DFT results

Cr2MoSi6 (I4/mmm) (treated as non-magnetic) was studied in GGA-PBE, where its volume equals 12.5 Å³/atom.

Within r²SCAN, CsPtF4 (P4/mmm) is found to have a volume of 18.7 Å³/atom.

Within r²SCAN+rVV10, 3R-niobium disulphide (R3m) is found to have a density of 4.40 g/cm³ and an energy above competing phases of -3 meV/atom. Experimentally, NbS2 (R3m) has a density of 4.4 g/cm³ (rhombohedral, 298 K).

FeP2O4F4 (C2) was studied in PBEsol+U+V (U and V by linear response), where its largest moment of an atom by PBEsol+U+V equals 3.36 μB.